Computed values

We ran Ziman's formula (on r2SCAN's electron-phonon coupling, with PBEsol's spin-orbit correction) on Pd2AgHg (P4/mmm) and found that its r2SCAN phonon-limited temperature coefficient of resistivity α at 300 K with any correction for spin-orbit coupling is 0.347 % per K. We ran r2SCAN+rVV10 on a (011)-oriented La2RuN3 surface (C2/c) and found that its E_vac − EF is 2.51 eV. We ran DD-r2SCANH with spin-orbit coupling on Tl5VO5 (P1) and found that its DD-r2SCANH minimum direct gap minus fundamental gap is 0.17 eV. We ran HSE06 on KLiLu2O4 (R3m) and found that its ε∞ is 3.24, its min ω_opt(Γ) is 36 1/cm and its highest optical phonon frequency for q → 0 including the nonanalytic term is 753 1/cm. We ran r2SCAN with the gap of HSE06, with independent particles on BaSr2SbN (P63/mmc) (gap: HSE06) and found that its thickness for OD 3 at 193 nm is 70 nm, its thin-film refractive index (n) at λ = 193 nm is 1.18 and its imaginary refractive index k of the film at 193 nm is 1.59. When CrRu5B12 (P-62m) is calculated with r²SCAN, the magnetic moment is 0.00 μ_B/atom. We ran r²SCAN on NaBa2InTe3 (R3m) and found that its compression modulus is 15 GPa. We ran r²SCAN on a (100)-oriented PbBi4Nb2O11Te surface (Pmc21) and found that its ionization potential (IP) is 5.62 eV.